Calculated properties

Within r²SCAN, an O atom (neighbours Ga at 1.88 Å (which has 4 O), Ga at 1.91 Å (4 O), Zn at 2.06 Å (4 O), Zn at 2.40 Å (4 O); 2.29 Å from the defect) at an O vacancy (charge 0; the missing O was bonded to 1 In, 1 Ga and 1 Zn; nearest metals Zn at 2.2 Å, In at 2.2 Å, Ga at 2.6 Å, Zn at 3.2 Å and Zn at 3.3 Å) in underdense amorphous InGaZnO4 of density 5.53 g/cm³ (remark: not checked against measurements; a learned potential made the glass; it may ionize in a larger cell; with the core hole its sign may differ) is found to have an O 1s binding energy shift in the initial-state approximation, relative to the O mean in the pristine film of 1.40 eV and an O 1s BE shift (initial state only, same atom, defective minus pristine) of 0.87 eV.